Simulation summary

B4PAs2Sb (Cm), Te substituting for As (site 1 of 2), 1 in 12
functional: DFT (LDA)
remark: doubtful: it includes the strain energy of another functional's geometry
substitution energy E_sub: 2.31 eV

InAl8 (I4/mmm), neutral In-on-Al antisite (next to 11 Al and 1 In), 27-atom cell
functional: HSEsol+SOC
remark: doubtful
D(E) averaged from about 0.4 eV below to about 0.4 eV above EF: 0.390 states/eV per atom

YBiO2I2 (P4mm)
functional: DFT (LDA)
average high-frequency dielectric constant: 6.179
orientationally averaged refractive index in the long-wavelength limit: 2.486
birefringence n∥ − n⊥ relative to the optic axis: -0.412
minimum optical phonon frequency ω_min at the Γ point (imaginary modes negative): 54.67 1/cm

Ti5MoBi2 (I4/mmm), Ta on the Ti site (14-fold site), sublattice concentration 1/20
functional: r2SCAN+SOC
D(E) averaged from about 0.4 eV below to about 0.4 eV above EF: 0.842 states/eV per atom

FeSeS (P213), (001) surface, 13.8 Å film
functional: HSE12
VBM depth below vacuum: 6.32 eV

Nb10Ge7 (P-31m), neutral Ge vacancy (6-fold site), 34-atom cell, Ge-rich
functional: DFT-PBEsol
defect formation enthalpy ΔHf: 1.57 eV

fluorite-type PtSn2 (Fm-3m), Al on the Pt site, sublattice concentration 1/8
functional: WC
remark: doubtful
D(E) averaged from about 0.4 eV below to about 0.4 eV above EF: 0.442 states/eV per atom

stannite-type CZTSe, Rh on the Cu site, Rh doping level: 25%
functional: MN15-L
M_tot per cell: 2.042 Bohr magnetons
largest atomic spin magnetic moment: 1.325 Bohr magnetons

Cs5Nb2S4Br9 (Immm), neutral Nb interstitial, supercell size: 40 atoms, reference: pure elements
functional: DFT-r2SCAN
defect formation enthalpy ΔHf: -0.23 eV

InGa2AlP4 (I-4), Zn on the Al site, sublattice concentration 1/5
functional: DFT-r2SCAN
substitution energy E_sub: 1.56 eV

Fe7Co (Pmmm), Ga on the Co site, sublattice concentration 1/4
functional: DFT-PBEsol
D(E) averaged from about 0.4 eV below to about 0.4 eV above EF: 0.876 states/eV per atom
spin polarization around the Fermi energy: 19.09 %
M_tot per cell: 67.44 Bohr magnetons
largest atomic spin magnetic moment: 2.409 Bohr magnetons

Ta3RhPt2 (P4/mmm)
functional: DFT-r2SCAN
cell volume per atom: 15.9 Å^3/atom

NbAu2Zn3 (1 0 1) surface (P4/mmm), 11.1 Å thick film
functional: DFT-r2SCAN
D(E) averaged from about 0.2 eV below to about 0.2 eV above EF: 0.501 states/eV per atom

HfPtSi (Pnma)
functional: r2SCAN+rVV10
computed ε(lowest unoccupied) − ε(highest occupied): 0.000 eV

Ba2SrHf2O7 (I4/mmm), Ca substituting for Ba, 1 in 4
functional: DFT-r2SCAN
length of lattice vector a: 4.131 Å
unit-cell edge length c: 21.38 Å
mean distance between the dopant and its 9 nearest neighbours: 2.788 Å
relative change in volume per atom: -2.108 %

Cu3NbS2Te2 (Cmm2), neutral Nb vacancy, supercell size: 32 atoms
functional: DFT-PBEsol
remark: doubtful: the moment doesn't fit the electron count, so bands are partly filled on this k-mesh
M_tot per cell: 1.109 Bohr magnetons
largest atomic spin magnetic moment: 0.127 Bohr magnetons